Q: What does r2SCAN+rVV10 give for Mg₃PoSe₂ (Cc, no. 9)?
A: The formation energy is -1.2 eV/atom.

Task: estimate the r2SCAN+U+rVV10 result for Cs₂ZnMnCl₆ (cesium zinc manganese chloride) (Fm3̄m, no. 225).
Answer: formation energy -1.9 eV/atom